{"formula": "Co4CN", "sg": "Fdd2", "xc": "DFT-r2SCAN", "volumetric mass density [g/cm³]": 8.091, "average nearest-neighbor distance [angstrom]": 1.872, "a-axis length [angstrom]": 8.554, "unit cell dimension b [angstrom]": 8.870, "c [angstrom]": 5.664, "average bond length from N to its 6 closest atoms [angstrom]": 1.872}
{"formula": "cubic HfIrCu4", "sg": "F-43m", "case": "Sc_Hf, 1/4 substitution", "xc": "PET-OMAD-S (machine-learned potential)", "ΔE_sub [eV]": 0.11}
{"formula": "cubic EuHg", "sg": "Pm-3m", "xc": "DFT-HSE06", "density of states N(E) averaged over approximately EF ± 0.2 eV [states/eV per atom]": 0.492, "spin polarisation near the Fermi level [%]": 1.65, "largest local spin magnetic moment μ_spin [μB]": 6.985}
{"formula": "cubic TiNbWAl", "sg": "F-43m", "xc": "PET-OMat-S (machine-learned potential)", "minimum optical phonon frequency ω_min at the Γ point (imaginary modes negative) [cm⁻¹]": 151.1}
{"formula": "cubic Ti4Ir7Ge6", "sg": "Im-3m", "xc": "DFT-PBEsol", "remark": "doubtful: the average over energy may be far from the value at the Fermi level itself, and can even change the other way", "density of states N(E) averaged over approximately EF ± 0.4 eV [states/eV per atom]": 0.756}
{"formula": "PrNiGe2", "sg": "Cmcm", "xc": "DFT-r2SCAN", "remark": "doubtful: it includes the strain energy of another functional's geometry", "ΔEf [eV atom⁻¹]": -0.83}
{"formula": "B3 BeTe", "case": "S_Te, x_S = 6.25%", "xc": "TASK", "computed largest eigenvalue gap in the neighborhood of the Fermi level [eV]": 2.986, "computed energy gap between occupied and unoccupied states [eV]": 2.986, "expt.": "undoped BeTe (F-43m): band gap = 2.8 eV"}
{"formula": "tetragonal Rh5Zn", "sg": "P4/mmm", "xc": "SevenNet-0 (machine-learned potential)", "cell volume per atom [Å^3/atom]": 14.3}
{"formula": "rhombohedral In4PSb3", "sg": "R3m", "xc": "DFT-HSE06", "computed energy band gap [eV]": 0.00}
{"formula": "B-Ta2O5", "sg": "C2/c", "case": "V_O (q = 0) (site 3 of 3), 28-atom simulation cell, Ta-rich chemical potentials", "xc": "SCAN", "remark": "doubtful: it includes the strain energy of another functional's geometry", "ΔEf [eV]": 2.47}
{"formula": "beta-NaS", "sg": "P6_3/mmc", "xc": "DFT (LDA)", "second-order elastic constant C44 [GPa]": 16.35, "Poisson's ratio νH in the Hill approximation": 0.275, "longitudinal wave velocity of the polycrystalline aggregate [km s⁻¹]": 4.969, "aggregate shear-wave velocity VS [km s⁻¹]": 2.768, "elastic-constant Debye temperature TD [K]": 335.1}
{"formula": "orthorhombic TiMo6", "sg": "Fmmm", "xc": "DFT-PBEsol", "remark": "without LO-TO splitting", "highest phonon wavenumber at q = 0 (without LO–TO splitting) [cm⁻¹]": 262}